Calculations on the reaction Hf(OtBu)4 → C16H35HfO4* + H* (by C-H scission; Hf(OtBu)4 = tetrakis(tert-butoxo)hafnium) at a full inhibitor layer of acetylacetone (enol) (bound by Hacac → C5H7O2* + ½ H2; 2.7 per nm²), less one molecule per cell, on clean W(110) (supercell area 1.48 nm², p_gas = 10 Pa) with transition-state theory on rev-vdW-DF2//r²SCAN+rVV10 (remark: not checked against measurements; with estimated vibrations) yield a log10 kr (reverse reaction, kr in s⁻¹) at 250 °C of 7.3 and a log10 of the reaction probability at 250 °C of -7.5.
Calculations on a C atom (in C2H5O; bonded to 2 H, O and C) of reacted MeCHO (turned into C2H5O (with H from the slab, on Si)) on silicon (100) surface in the 2×1 reconstruction with one hydrogen atom bonded to each dimer atom (adsorbate coverage of 0.85 per nm²) with HSE06 ΔSCF on r²SCAN+rVV10 geometries (remark: not checked against measurements; other products may be lower) yield a core-level C 1s binding-energy shift (relative to C bonded to H, O and C in gaseous MeCHO) of -3.26 eV.
Calculations on a 180° domain wall on the (100) plane of Pca2_1 HfO2 (+1.5% a-axis and 0% b-axis strain transverse to the polar axis, tetragonal pattern maintained, polar layers in registry) with HSE06 on r²SCAN+rVV10 geometries (remark: not checked against measurements) yield a calculated bandgap (of a single domain, on the supercell's k-mesh) of 6.1 eV, a calculated bandgap (with the walls, on the supercell's k-mesh) of 6.0 eV, a VBM shift relative to a single domain of 0.05 eV and a conduction band edge energy referenced to the single-domain conduction band edge of -0.02 eV.
Calculations on electron-impact ion-pair formation from gas-phase ZrCl(OH)3 yielding ZrCl(OH)2⁺ and OH⁻ with B2GP-PLYP-D3(BJ)//ωB97X-D3(BJ) (remark: not checked against measurements) yield a thermochemical threshold at 0 K of 10.55 eV.
With rev-vdW-DF2, we obtain for cyclo[CCH2CHCHCHCHCHCH] adsorbate on the Al-terminated θ-CuAl2(001) facet (remark: this method missed its lab check) a formation energy w.r.t. CH4(g) + H2(g) of 8.51 eV.
Calculations on gaseous CuCl(SMe2) (name: chloro(dimethyl sulfide)copper) with binary-encounter-Bethe (BEB) theory on Hartree-Fock orbitals with an ωB97M-V threshold (remark: not checked against measurements; its ionization threshold is unsure; Hartree-Fock's electronic state may differ from DFT's) yield a Maxwellian electron-impact ionization rate coefficient at Te = 2 eV of 5.4e-16 m³/s, a Maxwellian electron-impact ionization rate coefficient at Te = 3 eV of 3.6e-15 m³/s, a Maxwellian electron-impact ionization rate coefficient at Te = 5 eV of 2.1e-14 m³/s and a Maxwellian electron-impact ionization rate coefficient at Te = 10 eV of 1e-13 m³/s.
With LAK on r²SCAN geometries, we obtain for an H atom (neighbours Zn at 1.65 Å (which has 3 O), Zn at 1.82 Å (4 O), In at 2.43 Å (5 O); nearest O at 2.50 and 2.65 Å) at an O vacancy holding one H (charge 0; as H on metal; the missing O was bonded to 1 In, 1 Ga and 1 Zn; nearest metals Zn at 1.8 Å, Ga at 1.8 Å, In at 2.5 Å, Ga at 3.1 Å and Zn at 3.2 Å) in In-Ga-Zn oxide (amorphous, 1:3:2 metal atomic ratio) (remark: not checked against measurements; a learned potential made the glass; this form is never the stable one in HSE06) a Fermi contact term of the ¹H hyperfine interaction of 113 MHz, a smallest-magnitude principal value of the ¹H hyperfine tensor of 109 MHz, an A_mid(¹H) (hyperfine principal value of intermediate magnitude) of 110 MHz and a largest-magnitude principal value of the ¹H hyperfine tensor of 120 MHz.
Calculations on ZrCu2P2 (P-3m1, no. 164) (r2SCAN lattice parameters and atomic positions) with r²SCAN+SOC + Boltzmann transport with a constant mean free path (remark: not checked against measurements) yield a transverse Lorentz-force magnetoresistance Δρ/ρ (mean over three axes, B × MFP = 100 T nm) of 2.5 %, a transverse Lorentz-force magnetoresistance Δρ/ρ (mean over three axes, B × MFP = 1000 T nm) of 87 %, an orbital contribution to the longitudinal magnetoresistance at Bλ = 100 T nm, averaged over x, y and z of 1.1 % and an orbital contribution to the longitudinal magnetoresistance at Bλ = 1000 T nm, averaged over x, y and z of 31 %.
With r²SCAN+rVV10, we obtain for the point defect Ge_Te in ZnTe (F-43m, no. 216) (remark: this charge state isn't settled) a Bader charge of the Ge atom in charge state 0 of -0.32 e.
Calculations on the gas-phase dissociative ionization e⁻ + SiCl2(OtBu) → SiCl2⁺ + OtBu + 2 e⁻ with ωB97M-V//ωB97X-D3(BJ) (remark: not checked against measurements) yield a thermochemical threshold at 0 K of 12.58 eV.
With r²SCAN+rVV10//rev-vdW-DF2, we obtain for HfZn22 (Fd-3m) (remark: not checked against measurements) an E_f of -0.1 eV atom⁻¹.
With optB88-vdW//rev-vdW-DF2, we obtain for the CH3CH2C(O)CHCCHC adsorbate on Ru(0001) (remark: the same calculation in rev-vdW-DF2 missed its lab check) an E_form (ref. CH4(g), H2O(g), H2(g)) of 5.52 eV.